Simulation summary

* V_P close to the coherent In0.5Ga0.5P/GaAs(001) heterointerface, In0.5Ga0.5P strained to GaAs, in the In0.5Ga0.5P, 6.3 Å away from interface 1, site bonded to 2 gallium and 2 indium atoms: HSE06 (remark: one site in one model; one charge is only metastable; includes a wider rearrangement of the stack; this method missed its lab check) transition level above valence band of In0.5Ga0.5P (-2/-3) 1.69 eV, transition level below conduction band of In0.5Ga0.5P (-2/-3) 0.07 eV